Simulation summary

DFT (r2SCAN) run on monoclinic HfO2 (P21/c, monoclinic), lanthanum at the hafnium position complexed with fluorine at the oxygen position, O site (3 × Hf, 2.04–2.14 Å), q = 0 (remark: such values missed their lab check, which had only other elements; the frozen core may make Hf's shifts 10 to 20% too large) finished: initial-state chemical shift of the hafnium 4f binding energy for one atom 2.6 Å from the centre of the defect, referenced to the perfect lattice = 0.12 eV, initial-state chemical shift of the hafnium 4f binding energy for one atom 2.8 Å from the centre of the defect, referenced to the perfect lattice = 0.31 eV, initial-state chemical shift of the hafnium 4f binding energy for one atom 3.7 Å from the centre of the defect, referenced to the perfect lattice = -0.17 eV